Q: What does transition-state theory on RPBE//r2SCAN+rVV10 give for the etch step (*Si)GeHF2 + HCl(g) → *SiH + GeHClF2(g) (HCl breaking the last Ge-Si back bond) on Si(111), with one H on each top Si atom (1.15 nm² cell) (remark: r2SCAN+rVV10 missed its lab check on barriers)?
A: The log₁₀ of the barrier-crossing rate (s⁻¹ per free site) from the gas phase at 25 °C and 1 Torr is -29.5, the log₁₀ of the barrier-crossing rate (s⁻¹ per free site) from the gas phase at 250 °C and 1 Torr is -15.8 and the log₁₀ of the barrier-crossing rate (s⁻¹ per free site) from the gas phase at 600 °C and 1 Torr is -8.3.